Simulation summary

Q: What does DFT-HSE06 give for CdSnCl6 in R-3?
A: The calculated bandgap energy is 3.3 eV.

Q: What does DFT-HSE06 give for Y4Pb3Si5 in C2?
A: The calculated bandgap energy is 0.0 eV.

Q: What does HSE03 give for Ti2IrAl5 in C2/m?
A: The calculated bandgap energy is 0.0 eV.

Q: What does DFT-HSE06 give for Pb7SnS6Se2 in P2/m (biaxially strained by +3% in the (100) plane, cell otherwise fixed)?
A: The calculated bandgap energy is 0.7 eV.

Task: estimate the r2SCAN+D4 result for GaAl2C in P63/mmc.
Answer: calculated bandgap energy 0.0 eV

Task: estimate the HSE12 result for NbTiPt2S8 in C2/m.
Answer: calculated bandgap energy 0.0 eV

Q: What does HISS+SOC give for Ag3BiO4 in P1?
A: The calculated bandgap energy is 0.0 eV.

Task: estimate the r2SCAN50 result for Cu6SnMoS8 in F-43m.
Answer: calculated bandgap energy 4.0 eV

Q: What does DFT-HSE06 give for Ca2CdH6 in I4/mmm?
A: The calculated bandgap energy is 0.8 eV.

Task: estimate the HSE12s result for Ba2Pt2Pd2P3 in I-4m2.
Answer: calculated bandgap energy 0.0 eV

Q: What does DFT-HSE06 give for MgSnP2O8 in C2/m?
A: The calculated bandgap energy is 5.1 eV.

Q: What does evGW0@r2SCAN give for MgPb3Se2Te2 in Cmm2?
A: The calculated bandgap energy is 1.1 eV.